With r2SCAN meta-GGA, we obtain for Mo9Tl2S11 (space group R-3, rhombohedral) a mean atoms-in-molecules (AIM) charge on Tl of 0.69 e, a mean atoms-in-molecules (AIM) charge on Mo of 0.96 e and a mean atoms-in-molecules (AIM) charge on S of -0.91 e.
Calculations on GaAuPt2 (space group P4/mmm, tetragonal) with r2SCAN meta-GGA yield a mean atoms-in-molecules (AIM) charge on Pt of -0.48 e, a mean atoms-in-molecules (AIM) charge on Au of -0.01 e and a mean atoms-in-molecules (AIM) charge on Ga of 0.96 e.
Calculations on La3PTe2 (space group C2/m, monoclinic) with r²SCAN+rVV10 yield a mean atoms-in-molecules (AIM) charge on La of 1.56 e, a mean atoms-in-molecules (AIM) charge on P of -1.93 e and a mean atoms-in-molecules (AIM) charge on Te of -1.38 e.
Calculations on USrTl2S4 (space group P2/m, monoclinic) with r²SCAN+rVV10 yield a mean atoms-in-molecules (AIM) charge on Tl of 0.60 e, a mean atoms-in-molecules (AIM) charge on Sr of 1.51 e, a mean atoms-in-molecules (AIM) charge on U of 2.10 e and a mean atoms-in-molecules (AIM) charge on S of -1.20 e.
Calculations on AlPdSc2 (space group P4/mmm, tetragonal) with r2SCAN meta-GGA yield a mean atoms-in-molecules (AIM) charge on Sc of 1.47 e, a mean atoms-in-molecules (AIM) charge on Pd of -1.76 e and a mean atoms-in-molecules (AIM) charge on Al of -1.17 e.
With r2SCAN meta-GGA, we obtain for MnCu4Zn (space group C2/m) a mean atoms-in-molecules (AIM) charge on Mn of 0.63 e, a mean atoms-in-molecules (AIM) charge on Cu of -0.19 e and a mean atoms-in-molecules (AIM) charge on Zn of 0.14 e.
With r2SCAN meta-GGA, we obtain for AuSi2As4 (space group I-42m) a mean atoms-in-molecules (AIM) charge on Au of -0.21 e, a mean atoms-in-molecules (AIM) charge on Si of 1.22 e and a mean atoms-in-molecules (AIM) charge on As of -0.56 e.
Calculations on GaNb2 (space group P42/mnm, tetragonal) with r2SCAN meta-GGA yield a mean atoms-in-molecules (AIM) charge on Nb of 0.39 e and a mean atoms-in-molecules (AIM) charge on Ga of -0.78 e.